First-principles data

pyrochlore Gd2O7Pd2 was studied in r2SCAN, where its volume equals 12.2 Å³/atom.